First-principles data

At the MACE-MPA-0 (machine-learned potential) level, Zr8Pt2AgAu in I4/mmm (-1.6% biaxial strain in the (100) plane) shows a strain energy of 6.202 meV per atom and a mean in-plane stress σ_∥ (positive = tensile) of -3.194 GPa. According to DFT (r2SCAN), Sc2SnAs in #166 has a heat of formation of -1.10 eV per atom.